DFT results

harmonic transition-state theory on optB88-vdW//rev-vdW-DF2 predicts that the reaction Mo((CH3)3CN)2(N(CH3)2)2* + O* → Mo((CH3)3CN)2(CH3NCH2)(N(CH3)2)* + OH* on Mo(321) precovered with 7.8 O per nm² (supercell area of 1.67 nm²) (remark: the same calculation in rev-vdW-DF2 missed its lab check on clean surfaces' barriers; the layer rearranges into a higher form than its reference, and a lower one may exist; it may split as it lands; may be too fast, as any rise to the separated fragments isn't counted) has a log10 k_fwd (s⁻¹ per site, unit coverages) at 200 °C of -6.6, a log10 k_fwd (s⁻¹ per site, unit coverages) at 300 °C of -3.2 and a log10 k_fwd (s⁻¹ per site, unit coverages) at 400 °C of -0.7.
harmonic transition-state theory on RPBE//rev-vdW-DF2 predicts that OC(O)CC(O)O* → CC(O)O* + CO2* on Ir(100) has a log10 kf(200 °C) in s⁻¹ of 2.8, a log10 kf(300 °C) in s⁻¹ of 4.7, a log10 kf(400 °C) in s⁻¹ of 6.1 and a log10 of the reverse reaction rate per site in s⁻¹ at unit coverages and 300 °C of 6.3.
harmonic transition-state theory on rev-vdW-DF2 gives decomposition of adsorbed (CH3)2NNH2 to adsorbed N(CH3)2 and adsorbed NH2 on Ru(0001) with 9.8 preadsorbed O atoms per nm² (supercell area of 1.02 nm²) (remark: this method missed its lab check on clean surfaces' barriers; may be too fast, as any rise to the separated fragments isn't counted) a log10 kf(200 °C) in s⁻¹ of 7.3, a log10 kf(300 °C) in s⁻¹ of 8.4 and a log10 kf(400 °C) in s⁻¹ of 9.2.
harmonic transition-state theory on r2SCAN+rVV10//rev-vdW-DF2 gives the splitting of surface-bound AlH2(N(CH3)2) into surface-bound AlH2 and N(CH3)2 fragments on the Al-terminated (100) face of NiAl (remark: the same calculation in rev-vdW-DF2 missed its lab check on barriers) a log10 kf(200 °C) in s⁻¹ of 3.0, a log10 kf(300 °C) in s⁻¹ of 4.9, a log10 kf(400 °C) in s⁻¹ of 6.2, a log10 of the reverse reaction rate per site in s⁻¹ at unit coverages and 300 °C of 5.0 and a log10 of the reaction probability per gas-surface collision at 300 °C of 0.0.
harmonic transition-state theory on RPBE//rev-vdW-DF2 gives the reaction Rh(acac)(cod)* → Rh(cod)* + acac* on Rh(111) precovered with 15.9 Zn per nm² (1.57 nm² cell, acac: acetylacetonate, cod: 1,5-cyclooctadiene) (remark: may be too fast, as any rise to the separated fragments isn't counted; the reactant is unbound in this method, so this means little) a log10 kf(200 °C) in s⁻¹ of 2.2, a log10 kf(300 °C) in s⁻¹ of 4.2 and a log10 kf(400 °C) in s⁻¹ of 5.6.
harmonic transition-state theory on RPBE//rev-vdW-DF2 predicts that the reaction SiCl4* → SiCl3* + Cl* on Si-terminated C54-TiSi2(111) precovered with 3.3 (Cp) per nm² (supercell area of 1.82 nm²) (remark: may be too fast, as any rise to the separated fragments isn't counted; the reactant is unbound in this method, so this means little) has a log10 kf(200 °C) in s⁻¹ of -6.8, a log10 kf(300 °C) in s⁻¹ of -3.3 and a log10 kf(400 °C) in s⁻¹ of -0.8.